crystal; space group; system; method; remark; result
Pd3V4Ti2; Fmm2; +4.5% shear strain between [010] and [001]; SevenNet-l3i5 (machine-learned potential); -; "E_strained − E_unstrained 5.442 meV/atom; shear stress τ 2.622 GPa"
Li2CdSiS2Se2; Cc; +1.5% biaxial strain in the (001) plane; CHGNet 0.3.0 (machine-learned potential); -; "E_strained − E_unstrained 1.097 meV/atom; ⟨σ∥⟩ (tension positive) 0.505 GPa"
Ga2InP2Sb; Imm2; +1% biaxial strain in the (010) plane; PET-OMAD-S (machine-learned potential); -; "E_strained − E_unstrained 1.684 meV/atom; ⟨σ∥⟩ (tension positive) 1.114 GPa"
CdS; R3m; +1.5% uniaxial strain along [1-100]; PET-OMat-S+D3(BJ) (machine-learned potential); -; "E_strained − E_unstrained 0.827 meV/atom; applied uniaxial stress (σ > 0 for tension) 0.710 GPa"
zinc silicate-II; -; -3% uniaxial strain along [001]; rigid-ion Morse (force field); -; "E_strained − E_unstrained 2.407 meV/atom; applied uniaxial stress (σ > 0 for tension) -2.296 GPa"
InFe6Sb; P4/mmm; +1.2% biaxial strain in the (001) plane; HSE06; doubtful; "E_strained − E_unstrained 1.548 meV/atom; ⟨σ∥⟩ (tension positive) 1.243 GPa"
manganese aluminum boride MAB phase; Cmmm; +2% uniaxial strain along [001], other dimensions held; CHGNet 0.3.0 (machine-learned potential); -; "E_strained − E_unstrained 2.124 meV/atom; applied uniaxial stress (σ > 0 for tension) 3.761 GPa"
In9Ir2Sr; P6/mmm; -1.2% biaxial strain in the (11-20) plane; MACE-MPA-0 (machine-learned potential); -; "E_strained − E_unstrained 1.203 meV/atom; ⟨σ∥⟩ (tension positive) -0.660 GPa"
cubic BaTiO3; Pm-3m; +1.5% shear strain between [001] and [110]; PET-MAD-S 1.6 (machine-learned potential); -; "E_strained − E_unstrained 1.159 meV/atom; shear stress τ 1.914 GPa"
Ni5Pd2Fe2; C2/m; +3% biaxial strain in the (010) plane; EAM (force field); -; "E_strained − E_unstrained 5.825 meV/atom; ⟨σ∥⟩ (tension positive) 2.035 GPa"
HfTi2Zn2Al2; C2/m; +2.25% biaxial strain in the (001) plane; PET-MAD-S 1.6 (machine-learned potential); -; "E_strained − E_unstrained 10.02 meV/atom; ⟨σ∥⟩ (tension positive) 4.352 GPa"
monoclinic Pt3Si; -; +1.5% biaxial strain in the (001) plane; CHGNet 0.3.0 (machine-learned potential); -; "E_strained − E_unstrained 1.003 meV/atom; ⟨σ∥⟩ (tension positive) 1.072 GPa"
CuTcF6; R-3; +0.75% biaxial strain in the (0001) plane; r²SCAN; -; "E_strained − E_unstrained -0.030 meV/atom; ⟨σ∥⟩ (tension positive) 0.353 GPa"
LaYO3 (lanthanum yttrium oxide); R-3; -0.75% biaxial strain in the (11-20) plane; PET-MAD-S 1.6 (machine-learned potential); -; "E_strained − E_unstrained 0.964 meV/atom; ⟨σ∥⟩ (tension positive) -1.314 GPa"
RuKO3; R-3; +3% biaxial strain in the (0001) plane; r²SCAN; doubtful; E_strained − E_unstrained 23.56 meV/atom
lanthanum stannate pyrochlore; -; +3% uniaxial strain along [110], other dimensions held; PBEsol; -; "E_strained − E_unstrained 9.796 meV/atom; applied uniaxial stress (σ > 0 for tension) 7.598 GPa"